{"formula": "β-silicon nitride", "case": "As replacing Si, charge -3, As relaxed off the site, like an interstitial beside a vacancy, no free-carrier scattering, 1e20 defects/cm³, averaged over directions", "xc": "PBEsol (partly with r²SCAN force constants) + T-matrix and Boltzmann transport", "remark": "the same calculation in r2SCAN missed its lab check on dopants that give free carriers; the defect's scattering is probably a little low; this method makes the pure crystal's conductivity far too high", "increase in thermal resistivity at 300 K [m K/kW]": 14}